First-principles data

When GB diffusion of Hf in the Σ5 (210)[001] symmetric tilt GB of fcc Rh is calculated with r2SCAN (remark: this method missed its lab check; may depend on the cell's width), the migration energy of the Hf–vacancy pair on Rh sites along [001] is 1.94 eV and the hafnium interstitial or interstitialcy migration barrier in the [1-20] direction is 2.16 eV.